According to r2SCAN, VCu (P21/m) has a maximum local moment m$_{max}$ of 1.33 μ_B, a J$_s$ of 0.00 T and an absolute value of the spin polarization at E$_F$ of 0.00 %.
According to r2SCAN+U, lanthanum manganese hafnium oxide (LaMnHfO$_5$) (Pnma, orthorhombic) has a maximum local moment m$_{max}$ of 3.32 μ_B, a J$_s$ of 0.00 T and a min(E$_{non}$-FM) − E$_{FM}$ of -1 meV per magnetic atom.
According to r2SCAN, Ti$_3$Ta$_2$NbMn$_6$Ge$_5$Si (Amm2, orthorhombic) has a maximum local moment m$_{max}$ of 3.23 μ_B, a J$_s$ of 0.70 T, an absolute value of the spin polarization at E$_F$ of 2 % and a min(E$_{non}$-FM) − E$_{FM}$ of 54 meV per magnetic atom.
At the r2SCAN+rVV10 level, ScTeI$_7$ (P6$_3$/mmc, hexagonal) shows a maximum local moment m$_{max}$ of 0.13 μ_B, a J$_s$ of 0.02 T, an absolute value of the spin polarization at E$_F$ of 49 % and a min(E$_{non}$-FM) − E$_{FM}$ of 6 meV per magnetic atom.